| Crystal | Symmetry | Case | Method | Remark | Ionization energy [eV] |
|---|---|---|---|---|---|
| silicon-I(111) surface | - | 12.6 Å film with H-terminated surfaces | HSE06@PBE | - | 5.10 |
| wurtzite InN | P63mc | (11-20) surface, 7.1 Å film | PBE | - | 5.35 |
| In3PAsSb(11-20) surface | P3m1 | film thickness 6.5 Å | PBE | - | 4.91 |
| TlLuAsCl | R3m | freestanding sheet, thickness of 4 layers | PBEsol+D3(BJ) | doubtful | 5.06 |